{"compound": "the gas-phase reaction Zr(N(CH3)2)4 + cyclo[CH2SiH2CH2SiH2] → Zr(CH2SiH2CH2SiH2N(CH3)2)(N(CH3)2)3", "system": "second reactant: a molecular model of a carbosilane ring of two Si; surface modeled: a low-k organosilicate", "method": "PBE0-D3(BJ)//ωB97X-D3(BJ)", "remark": "not checked against measurements; another of the model's groups binds in the highest saddle, which may lie too low", "activation enthalpy at 298 K (from separated reactants, singlet path) [kJ/mol]": 22.8}
{"compound": "dissociation of aqueous [AuCl(H2O)] into H⁺ and [AuCl(OH)]⁻", "method": "ωB97M-V/SMD//B3LYP-D4 with 12 explicit outer waters", "remark": "this method missed its lab check; the method's mean absolute error on like measurements is 1.6 log units", "pKa at 25 °C": 7.0, "standard Gibbs energy of reaction at 25 °C [kJ/mol]": 39.8}
{"compound": "H transfer from adsorbed NH2 to the Si/Ti-terminated C54-TiSi2(131) surface (unit cell with a < b < c) to give NH* and H*", "method": "RPBE//rev-vdW-DF2", "remark": "not checked against measurements", "reaction energy (each species adsorbed separately) [eV]": -0.25}
{"compound": "gaseous Ni(C5Me5)2", "method": "r2SCAN-D4//PBE0-D3(BJ)", "energy of the broken-symmetry singlet relative to the triplet [kJ/mol]": 30.9}
{"compound": "bare InP(110)", "system": "reaction Si (adatom) + In (top layer) → Si (top layer) + In (adatom) (an adatom's exchange into the top layer), surface cell area 1.47 nm²", "method": "rev-vdW-DF2//r2SCAN+rVV10", "remark": "not checked against measurements", "activation barrier [eV]": 0.23, "reverse barrier [eV]": 1.64}
{"compound": "gaseous In(allyl)2⁺", "system": "singlet, cation of: bis(allyl)indium", "method": "ωB97X-D3(BJ)", "Hirshfeld charge on the In atom [e]": 0.81, "least positive Hirshfeld charge on one allyl ligand [e]": 0.09, "most positive Hirshfeld charge on one allyl ligand [e]": 0.10}
{"compound": "Si0.5Ge0.5(100)-(2×1), with one Cl on each dimer atom", "system": "etch step (*Ge)(*Si)GeCl2 + HCl(g) → (*Si)GeCl3 + *GeH (HCl breaking the Ge-Ge back bond; once the site has reacted with 1 HCl), at the Ge that starts bonded to Cl at 2.17, Cl at 2.18, Si at 2.41 and Ge at 2.45 Å, whose 2.45 Å bond breaks, 1.22 nm² cell", "method": "r2SCAN+rVV10", "remark": "this method missed its lab check on barriers; includes the strain of a crowded layer; one random arrangement of the alloy", "activation barrier (from the adsorbed state) [eV]": 1.72, "transition-state energy (relative to the separated reactants) [eV]": 1.54, "reverse barrier [eV]": 1.56, "overall barrier (largest rise from any state to a later one) [eV]": 1.72}
{"compound": "amorphous In-Ga-Zn oxide (In:Ga:Zn = 3:1:1)", "system": "In atom (bonded to 5 O; to 6 O without the defect; 2.23 Å from the defect) at an O vacancy (charge 0; the missing O was bonded to 3 In; nearest metals In at 1.7 Å, In at 1.8 Å, In at 2.2 Å, In at 3.2 Å and Ga at 3.6 Å)", "method": "r2SCAN meta-GGA", "remark": "such values missed their lab check, which had only other elements; a learned potential made the glass", "quadrupole coupling C_Q of ¹¹⁵In [MHz]": -326, "field-gradient asymmetry η": 0.81}